* C$_{8}$H$_{10}$BrN$_{3}$O$_{2}$ (Cc): r2SCAN+rVV10 nearest-neighbour H–N distance 1.01 Å, nearest-neighbour C–H distance 1.08 Å, nearest-neighbour C–O distance 1.23 Å, nearest-neighbour C–N distance 1.33 Å, C–C nearest-neighbor distance 1.37 Å, nearest-neighbour H–Br distance 2.35 Å